Computed values

| compound | symmetry | method | formation energy [eV per atom] |
|---|---|---|---|
| GaFe4V3 | R-3m | r2SCAN | -0.10 |
| AlPd2 | Pnma | r2SCAN | -0.83 |
| Pd8BBi2 | C2/m | r2SCAN | -0.22 |
| Y3Mg3CuAuZn | P-6 | r2SCAN | -0.42 |
| Sn2CaSb2 | Cmcm | r2SCAN+rVV10 | -0.33 |
| YCsTe2 | R-3m | r2SCAN+rVV10 | -1.67 |
| BaMg2In2 | P4/nmm | r2SCAN | -0.38 |
| In3Ti5 | Fmmm | r2SCAN | -0.20 |